First-principles data

Task: estimate the r2SCAN molecular dynamics result for the Ga primary knock-on atom (PKA) in GaP (F-43m) (bonded to 4 P, 144-atom cell at 0 K, kicked about 3° off [100], 53° from pointing at a bonded neighbour, on a line that passes 1.8 Å from the P atom 4.2 Å ahead) (remark: not checked against measurements; from the kinematics of one head-on collision with a free atom).
Answer: lowest Xe ion impact energy that can deliver the threshold recoil for any residual damage 19.9 eV and threshold electron energy for any lasting knock-on damage 409 keV

Q: What does r2SCAN molecular dynamics give for the B primary knock-on atom (PKA) in BN (F-43m) (bonded to 4 N, 184-atom cell at 0 K, kicked along [0.27 -0.77 1], 48° from pointing at a bonded neighbour, on a line that passes 0.6 Å from the B atom 2.5 Å ahead) (remark: not checked against measurements; from the kinematics of one head-on collision with a free atom)?
A: The lowest Xe ion impact energy that can deliver the threshold recoil for any residual damage is 398 eV and the threshold electron energy for any lasting knock-on damage is 397 keV.

Q: What does r2SCAN molecular dynamics give for a recoiling S atom in WS2 (2H polytype, bonded to 3 W, 150-atom cell at 0 K, at r2SCAN+rVV10's lattice, kicked along [0.8 -1 0.2 -0.14], 60° from pointing at a bonded neighbour, on a line that passes 1.4 Å from the S atom 2.8 Å ahead) (remark: not checked against measurements; from the kinematics of one head-on collision with a free atom)?
A: The lowest Xe ion impact energy that can deliver the threshold recoil for any residual damage is 21.7 eV and the threshold electron energy for any lasting knock-on damage is 171 keV.

Q: What does r2SCAN molecular dynamics give for the N primary knock-on atom (PKA) in GaN (P63mc) (wurtzite structure, bonded to 4 Ga, 192-atom cell at 0 K, kicked about 3° off the line of one of its bonds, away from that neighbour, 68° from pointing at a bonded neighbour, 107° from the c axis, on a line that passes 1.4 Å from the N atom 4.3 Å ahead) (remark: not checked against measurements; from the kinematics of one head-on collision with a free atom)?
A: The lowest Xe ion impact energy that can deliver the threshold recoil for any residual damage is 47.1 eV and the threshold electron energy for any lasting knock-on damage is 95.7 keV.